Si3N4, struck N lattice atom, β-Si3N4 structure, on a threefold axis, bonded to 3 Si, 182-atom cell at 0 K, kicked along [-0.73 0.22 0.51 1], 40° from pointing at a bonded neighbour, on a line that passes 0.4 Å from the Si atom 4.3 Å ahead | r2SCAN molecular dynamics | maximum excursion d_max of the primary knock-on atom (PKA) following a recoil of 29.7 eV 2.86 Å | maximum excursion d_max of the primary knock-on atom (PKA) following a recoil of 32.6 eV 3.57 Å | maximum excursion d_max of the primary knock-on atom (PKA) following a recoil of 35.7 eV 4.72 Å
Al2O3, struck O lattice atom, corundum structure, PKA coordinated by 4 Al, 190-atom supercell, T = 0 K, recoil direction about 3° from [11-20] and 24° from the direction to a bonded neighbor, impact parameter 0.2 Å with the O atom 4.8 Å ahead | r2SCAN molecular dynamics | maximum excursion d_max of the primary knock-on atom (PKA) following a recoil of 39.1 eV 2.74 Å | maximum excursion d_max of the primary knock-on atom (PKA) following a recoil of 42.8 eV 4.34 Å